Calculated properties

amorphous In-Ga-Zn oxide (In:Ga:Zn = 3:2:1), O atom (neighbours Zn at 1.94 Å (which has 4 O), In at 2.09 Å (5 O), In at 2.10 Å (5 O)), defect-free, quenched sample 2, 1 eV broadening, energy scale calibrated to ZnO's measured peak; LAK with a full core hole on r²SCAN geometries (remark: such values missed their lab check; a learned potential made the glass); O K-edge XANES onset energy at σ = 0.25 Mb: 531.31 eV; E_centroid (O K-edge XAS, 528–548 eV): 538.15 eV; photon energy of the 1st of 3 absorption maxima at the oxygen K edge: 533.2 eV; energy of the 2nd of 3 maxima in the oxygen K-edge X-ray absorption spectrum: 538.0 eV; position of the 3rd of 3 oxygen K-edge X-ray absorption peaks: 544.6 eV